Within DFT (r2SCAN), Al₂O₃/Ge(001) interface with a nearby oxygen vacancy (1.4 Å inside amorphous Al₂O₃ from interface 1 between Al₂O₃ and the upper (001) surface of Ge, site with 1 Al + 1 Ge coordination) (remark: one site in one model; one charge is only metastable; includes a wider rearrangement of the stack; the carrier is trapped on other atoms nearby; the same calculation in HSE06 missed its lab check) is found to have a Fermi energy relative to the Ge VBM at which charge states +1 and 0 are equally stable of -0.50 eV. a Ge dangling bond (backed by two Ge and one O) with P in place of the Ge near the interface of HfO2 on Ge(001) (0.3 Å from the bottom HfO₂/Ge(001) interface (interface 2), on the Ge side) was studied in TASK (remark: one site in one model; a metastable level in HSE06; includes a wider rearrangement of the stack; the same calculation in HSE06 missed its lab check), where its Fermi energy relative to the Ge VBM at which charge states -1 and -2 are equally stable equals 0.09 eV. Within HISS, GeO₂/Ge(001) interface with a nearby oxygen vacancy (interface 2, depth 2.5 Å into a-GeO₂, 2 germanium neighbors) (remark: one site in one model; one charge is only metastable; not converged with the cell's size; the same calculation in HSE06 missed its lab check) is found to have a Fermi energy relative to the Ge VBM at which charge states +2 and +1 are equally stable of -0.69 eV and a Fermi energy relative to the Ge VBM at which charge states +1 and 0 are equally stable of -0.55 eV.